crystal; case; functional; result
alloy Cu₀.₇₅Zn₀.₂₅ with atoms randomly distributed on an fcc lattice; -; r2SCAN meta-GGA; "mean Bader charge of Zn 0.18 e; mean Bader charge of Cu -0.06 e"
w-ZnO:Ca with Ca at 8.33% of cation sites; (0001) growth plane, -3% biaxial strain, disorder represented by a single quasi-random Zn₄₄Ca₄O₄₈ supercell; r²SCAN+rVV10; "mean Bader charge of Zn 1.28 e; mean Bader charge of Ca 1.53 e; mean Bader charge of O -1.30 e"